Simulation summary

cubic VCrMnRu in F-43m, No. 216
functional: r²SCAN
magnetic moment at the V site: 1.12 Bohr magnetons
magnetic moment at the Cr site: -2.64 Bohr magnetons
magnetic moment at the Mn site: 3.59 Bohr magnetons

monoclinic C<sub>12</sub>H<sub>11</sub>Br<sub>4</sub>NO<sub>2</sub> in P2<sub>1</sub>, No. 4
functional: r2SCAN+rVV10 shifted to the HSE06 gap
n<sub>∞</sub>: 1.73
high-frequency dielectric constant ε<sub>∞</sub>: 2.99
index of refraction n for 589 nm light: 1.75
optical anisotropy Δn in the long-wavelength limit: 0.044
Δn at 589 nm: 0.049
Abbe number: 45